First-principles data

crystal	case	theory	remark	change in adsorption energy from the clean surface (positive if weaker) [eV]
Ru(CO)4 adsorbed on Ru/Si-terminated CsCl-type RuSi(110) precovered with 6.2 CH3 per nm²	slab area 0.97 × 10⁻¹⁴ cm² per cell	RPBE//rev-vdW-DF2	the same calculation in rev-vdW-DF2 missed its lab check on clean surfaces; the surface itself rearranges; an adsorbed state may be short-lived; it may split as it lands	1.82